| Formula | Case | Functional | Remark | Result |
|---|---|---|---|---|
| melt-quenched amorphous Zr0.3333O0.6667 | point defect Zn_Zr, arithmetic mean over sites | r²SCAN | the same calculation in HSE06 failed its lab check; a learned potential made the glass | transition level above valence band (0/-1) 1.03 eV; transition level above valence band (-1/-2) 0.74 eV; transition level above valence band (0/-2) 0.89 eV |
| melt-quenched amorphous Ta0.2857O0.7143 | point defect Se_Ta, arithmetic mean over sites | r²SCAN | the same calculation in HSE06 failed its lab check; a learned potential made the glass | transition level above valence band (+1/0) 1.83 eV; transition level above valence band (0/-1) 0.70 eV; transition level above valence band (+1/-1) 1.27 eV |
| amorphous InGaZnO4 | C on Ga's site, mean over sites | HSE | this method failed its lab check; a learned potential made the glass; only 1 of 6 sites gave a value | transition level above valence band (+1/0) 3.43 eV; transition level below conduction band (+1/0) -0.64 eV; transition level above valence band (0/-1) 3.01 eV; transition level below conduction band (0/-1) -0.23 eV |
| melt-quenched amorphous Ti0.3333O0.6667 | electrons trapped by the film itself, arithmetic mean over sites | r²SCAN | the same calculation in HSE06 failed its lab check; a learned potential made the glass | transition level above valence band (0/-1) 2.89 eV; transition level above valence band (-1/-2) 3.13 eV; transition level above valence band (0/-2) 3.00 eV |
| melt-quenched amorphous Si0.4N0.4O0.2 | point defect O_N, arithmetic mean over sites | HSE | this method failed its lab check in oxides; a learned potential made the glass | transition level above valence band (+1/0) 2.98 eV; transition level below conduction band (+1/0) 1.70 eV; transition level above valence band (0/-1) 2.03 eV; transition level below conduction band (0/-1) 2.66 eV |
| amorphous Si3N4 | Fe on Si's site, mean over sites | r²SCAN | the same calculation in HSE06 failed its lab check in oxides; a learned potential made the glass | transition level above valence band (+1/0) -0.16 eV; transition level above valence band (0/-1) 0.44 eV; transition level above valence band (-1/-2) 2.11 eV; transition level above valence band (-2/-3) 3.05 eV; transition level above valence band (+1/-1) 0.14 eV |
| melt-quenched amorphous Hf0.1667Si0.1667O0.6667 | point defect In_Si, arithmetic mean over sites | r²SCAN | the same calculation in HSE06 failed its lab check; a learned potential made the glass | transition level above valence band (0/-1) 0.56 eV; transition level above valence band (-1/-2) 3.86 eV; transition level above valence band (-2/-3) 3.60 eV; transition level above valence band (-1/-3) 3.73 eV |
| melt-quenched amorphous Al0.4O0.6 | point defect Pd_Al, arithmetic mean over sites | r²SCAN | the same calculation in HSE06 failed its lab check; a learned potential made the glass | transition level above valence band (+1/0) 0.52 eV; transition level above valence band (0/-1) 1.55 eV; transition level above valence band (-1/-2) 2.80 eV; transition level above valence band (-2/-3) 3.60 eV; transition level above valence band (-1/-3) 3.20 eV |
| melt-quenched amorphous Si0.3333O0.6667 | point defect Zr_Si, arithmetic mean over sites | r²SCAN | the same calculation in HSE06 failed its lab check; a learned potential made the glass | transition level above valence band (0/-1) 6.16 eV |
| melt-quenched amorphous Hf0.3333O0.6667 | point defect S_Hf, arithmetic mean over sites | r²SCAN | the same calculation in HSE06 failed its lab check; a learned potential made the glass | transition level above valence band (+2/+1) 2.85 eV; transition level above valence band (+1/0) 0.50 eV; transition level above valence band (0/-1) 3.15 eV; transition level above valence band (+2/0) 1.68 eV |